Simulation summary

According to r2SCAN, V6RuIr5 (Cmmm) has a formation energy of -0.50 eV per atom.
At the r2SCAN level, TaV2Al (P4/mmm) shows a volume of 15.5 Å³ per atom.
According to r²SCAN+rVV10, Sr2P3 (P21/c) has a mean electron effective mass of 0.94 electron masses.
At the r2SCAN level, U3Ru4Al12 (P63/mmc) shows an electrons per atom (filled shells, U 6d) of 3.1, a band centre from the Fermi level (filled shells, U 6d) of -2.61 eV, an electrons per atom (filled shells, U 5f) of 2.8, a band centre from the Fermi level (filled shells, U 5f) of -0.72 eV, an electrons per atom (filled shells, Ru 4d) of 7.6 and a band centre from the Fermi level (filled shells, Ru 4d) of -2.48 eV.
According to r²SCAN+rVV10 shifted to the HSE06 gap, HoO(NO3) (Pcca) (remark: 4f levels left out) has an onset of direct absorption at 1 per μm of 4.54 eV, a computed onset above band gap of 0.05 eV, an onset of direct absorption at 10 per μm of 4.94 eV, a direct absorption at 589 nm of 0.00 per μm and an efficiency of an ideal solar cell 0.5 μm thick by direct absorption of 0.0 %.
According to HSE06, La9AlGe3S21 (R3) has a computed band gap of 2.87 eV.
According to r²SCAN+U, TiGeVO6 (P42nm) has a distance to the next valence band of its spin of 0.38 eV.
According to r2SCAN, MnPd5Sn (P4/mmm) has an electrons per atom (filled shells, Sn 5p) of 2.5 and a band centre from the Fermi level (filled shells, Sn 5p) of -3.35 eV.
At the r2SCAN level, Sc2Rh2In3 (C2/m) shows an electrons per atom (filled shells, In 5p) of 2.3 and a band centre from the Fermi level (filled shells, In 5p) of -3.17 eV.
At the r2SCAN level, Ti6CoZn5 (Immm) shows a largest spin moment within a sphere of 1.63 μB.
According to r²SCAN+rVV10, CsLaTe2 (R-3m) has an electron mass (in the ab plane) of 0.53 m_e and an electron mass (along c) of 0.63 m_e.
At the r2SCAN level, Zr5Si2Te (I4/mcm) shows a field gradient Vzz (Si) of 2.89 ×10²¹ V/m², a field gradient's asymmetry (Si) of 0.34, a field gradient Vzz (Te) of 9.23 ×10²¹ V/m² and a field gradient's asymmetry (Te) of 0.00.
According to r²SCAN+rVV10, C11H19ClN2Pd (P-1) has a nearest neighbours (N–H) of 1.02 Å, a nearest neighbours (H–C) of 1.08 Å, a nearest neighbours (N–C) of 1.34 Å, a nearest neighbours (Pd–C) of 2.01 Å and a nearest neighbours (Pd–Cl) of 2.33 Å.
According to r²SCAN+rVV10, Ba6RhP2Cl3 (C2/m) has an electron density of states mass of 4.9 m_e, an effective density of conduction states at 300 K of 2.8e+20 per cm³, a distance to the next conduction band of 0.06 eV, a hole mass of 6.8 m_e, a hole density of states mass of 13 m_e and an effective density of valence states at 300 K of 1.1e+21 per cm³.
According to r2SCAN, AgZn2GaO4 (I-42m) has a field gradient Vzz (Ag) of 4.61 ×10²¹ V/m², a field gradient's asymmetry (Ag) of 0.00, a field gradient Vzz (Zn) of 4.35 ×10²¹ V/m², a field gradient's asymmetry (Zn) of 0.00, a quadrupole coupling size (Zn) of 12.8 MHz and a highest NQR line (Zn) of 3.85 MHz.
At the r2SCAN level, Ba2MgGa2P4 (C2/m) shows a field gradient Vzz (Ba) of -4.48 ×10²¹ V/m², a field gradient's asymmetry (Ba) of 0.80, a quadrupole coupling size (Ba) of 25.5 MHz, a highest NQR line (Ba) of 14.1 MHz, a field gradient Vzz (Mg) of 3.00 ×10²¹ V/m² and a field gradient's asymmetry (Mg) of 0.03.